r²SCAN with HSE06 band edges predicts that crystalline MgNb on amorphous HfSiO4 with 7 O/nm² between them (remark: a learned potential made the glass; doubtful) has a Φ$_{Bp}$ of 5.053 eV.
r²SCAN with HSE06 band edges predicts that MoN on O-terminated diamond(001) (remark: this method failed its lab check) has a Φ$_{Bn}$ of 3.20 eV and a Φ$_{Bp}$ of 2.09 eV.